According to r2SCAN, V_N + Cl near the Si₂N₂O/Si(001) interface (0.2 Å from interface 1 on the Si side) (remark: one site in one model; not checked against measurements) has a passivation energy relative to Cl₂ molecules (negative if exothermic) with the Fermi level at Si midgap of -0.79 eV and an energy change on passivation by HCl, giving off 1/2 H₂, with the Fermi level at the centre of the silicon band gap (negative if energy is released) of 0.18 eV. At the r2SCAN level, a dangling bond on a Ge atom back-bonded to three Ge atoms, with Cl added, near the interface between GeO₂ and Ge(001) (0.8 Å from interface 1 on the Ge side) (remark: one site in one model; the site was built around H, so may be tight; a lower structure may be missing; not checked against measurements) shows a passivation energy relative to Cl₂ molecules (negative if exothermic) with the Fermi level at Ge midgap of -1.33 eV and an energy change on passivation by HCl, giving off 1/2 H₂, with the Fermi level at the centre of the germanium band gap (negative if energy is released) of -0.36 eV. At the HSE06 level, a Si dangling bond with three C neighbors and an added Cl atom near the polar 4H-SiC/SiO₂ interface in model 2 (0.8 Å deep in 4H-SiC, interface 1, Si-face (0001) 4H-SiC/SiO₂) (remark: one site in one model; the site was built around H, so may be tight; a lower structure may be missing; not checked against measurements) shows a ΔE_pass (molecular Cl₂ reference, E_F at 4H-SiC midgap, negative if exothermic) of -1.11 eV and a defect passivation reaction energy from HCl evolving 1/2 H₂, exothermic negative, E_F at midgap of 4H-SiC of -0.13 eV. According to r2SCAN, V_O + Cl near the HfO₂/Si(001) interface (depth 0.3 Å into a-HfO₂ above interface 1, the upper Si(001) face) (remark: one site in one model; the defect moves or rebonds away from this site; a nearby site is lower; includes a wider rearrangement of the stack; not checked against measurements) has a passivation energy relative to Cl₂ molecules (negative if exothermic) with the Fermi level at Si midgap of -3.01 eV and an energy change on passivation by HCl, giving off 1/2 H₂, with the Fermi level at the centre of the silicon band gap (negative if energy is released) of -2.04 eV.